Simulation summary

## a-GaZnO (Ga:Zn = 2:1), Ga atom (bonded to 4 O; 2.92 Å from the defect) at interstitial H (charge -1; as a hydroxyl; nearest metals Zn at 2.2 Å, Zn at 2.5 Å, Ga at 2.5 Å, Ga at 2.7 Å and Ga at 2.7 Å)
r²SCAN results
remark: such values missed their lab check; a learned potential made the glass; the structure isn't a minimum in HSE06; metals trap two of the electrons; includes a lasting rearrangement of the glass
⁷¹Ga C_Q: 4.7 MHz
EFG tensor asymmetry: 0.66